Simulation summary

With DFT-HSE06, we obtain for Lu substituting for Ba in rhombohedral BaTiO3 in R3m (1 in 9) a computed largest gap near E$_F$ of 3.551 eV and a computed energy of the lowest unoccupied state relative to the highest occupied state of 0.000 eV. When BaTiO3 (P4mm) is measured, the band gap is 3.2 eV (undoped).
Calculations on the (001) surface of Mg4Co in C2/c (7.8 Å film) with rMS-RPBEl yield an average DOS within approximately ±0.2 eV of the Fermi level of 0.491 states/eV per atom, a spin polarization near E$_F$ of -2.20 % and a max. atomic spin moment m$_s$ of 1.208 μB.
Calculations on the (100) facet of C1 Si2 Sn1 in #42 (t$_{film}$ = 16.5 Å) with DFT-PBEsol yield a surface energy γ of 1.03 J/m^2.
With SevenNet-0 (machine-learned potential), we obtain for a neutral Si vacancy (V$_{\mathrm{Si}}$) (site 3 of 3) in Co2 Hf3 Ni4 Si6 in #12 (relative to the pure elements, supercell of 45 atoms) an E$_{form}$ of 2.20 eV.
Calculations on the (010) facet of Cu2 Ge3 Sr3 in #63 (t$_{film}$ = 11.4 Å) with HSE12s yield a computed band gap of 0.00 eV.
Calculations on the (11-20) facet of Au2 La1 Mg1 Zn2 in #164 (t$_{film}$ = 8.9 Å) with DFT-r2SCAN yield a surface energy γ of 1.07 J/m^2.
Calculations on Cd substituting for Zn (Cd$_{\mathrm{Zn}}$) (site 3 of 5) in Ag1 Ba2 Zn7 in #115 (substitution level 1/28) with MACE-MPA-0 (machine-learned potential) yield a substitution energy E$_{sub}$ of -0.04 eV.
With DFT-r2SCAN, we obtain for the (010) surface of Ti3VC2N2 in Cm (7.4 Å film) a surface energy γ of 3.18 J/m^2.
With DFT-HSE06, we obtain for the (100) facet of Se3 Sn1 in #11 (t$_{film}$ = 16.8 Å) (remark: doubtful: the gap is so narrow that the bands may be crossed or inverted) a computed direct band gap of 0.302 eV.
Calculations on As substituting for Te (As$_{\mathrm{Te}}$) (site 1 of 3) in S1 Sc4 Te5 in #2 (substitution level 1/15) with PET-OMat-S (machine-learned potential) yield a substitution energy E$_{sub}$ of 0.71 eV.
With PET-OMAD-S (machine-learned potential), we obtain for Al1 Ir1 Rh1 Zn1 in #216 (remark: without LO-TO splitting) a highest Γ-point phonon frequency of 311 cm-1.
Calculations on Fe1 Hf1 Zr2 in #36 with SevenNet-0 (machine-learned potential) yield an atomic volume of 20.0 A^3/atom.